Computed values

compound	symmetry	case	theory	remark	result
In5AlP2As4	Pm	-1.6% biaxial strain in the (001) plane	GGA-PBE	doubtful: the gap is so narrow that the bands may be crossed or inverted	computed energy gap 0.04 eV
CdSiNSb	P3m1	+1.5% uniaxial strain along [1-100]	GGA-PBE	-	unit-cell parameter a 3.952 Å; unit-cell parameter c 6.552 Å; density 5.228 g/cm3; mean NN distance 2.095 Å; minimum first-shell coordination distance d_min of Si 1.711 Å; d_max from Si to its first coordination shell 1.711 Å
RbAuSe	Cmcm	+3% shear strain between [001] and [010]	GGA-PBEsol	-	computed energy gap 1.64 eV
MgIn2As2	R-3m	-	GGA-PBE	-	density 5.206 g/cm3; mean NN distance 2.759 Å; unit-cell parameter a 4.132 Å; unit-cell parameter c 26.14 Å; average distance from the In site to its 4 nearest neighbors 2.762 Å
Ag4CTe6O	P-62m	-	SevenNet-0 (machine-learned potential)	without LO-TO splitting	highest-frequency Γ mode without LO–TO splitting 560 cm⁻¹
MoSTe	R3m	-0.8% biaxial strain in the (0001) plane	optB88-vdW	-	computed energy gap 0.49 eV
WCo2Cu	P3m1	-	PW91	-	mean density of states in a window of roughly ±0.2 eV centred on EF 1.085 states/eV per atom; ⟨vF⟩ 2.724 10⁵ m/s; DOS spin polarization near EF -43.27 %; maximum local spin moment 1.623 Bohr magnetons
Nb5N6	P63/mcm	+2% biaxial strain in the (11-20) plane	GGA-PBEsol	-	strain energy 14.98 meV per atom; average in-plane stress (tensile positive) 10.96 GPa
HfZr2TiO8	Cmm2	-3% biaxial strain in the (001) plane	PET-OMAD-S+D3(BJ) (machine-learned potential)	-	volume 11.4 Å^3/atom
GaAl2As3	Cmcm	at 4 GPa	GGA-PBE	-	volume 21.6 Å^3/atom
AuPO2	R-3m	-	DFT-LDA	-	E_f -0.52 eV per atom
TaSe2	R-3m	on the lattice of TaS2	LDA (VWN)+SOC	-	mean density of states in a window of roughly ±0.2 eV centred on EF 0.513 states/eV per atom; ⟨vF⟩ 5.731 10⁵ m/s